Simulation summary

Sc2RuIn in P4/mmm; r²SCAN; CIE L*: 76; CIELAB a*: 1; b* value: 3; C*ab: 3
Y₁₂Ni₅Al in Immm, orthorhombic; r²SCAN; CIE L*: 78; CIELAB a*: 0.00; b* value: 2; C*ab: 2
GaAl5 in Cmmm; r²SCAN; CIE L*: 96; CIELAB a*: -1; b* value: -1; C*ab: 1
ScPd₄Sn in C2/m, monoclinic; r²SCAN; CIE L*: 77; CIELAB a*: 4; b* value: 7; C*ab: 8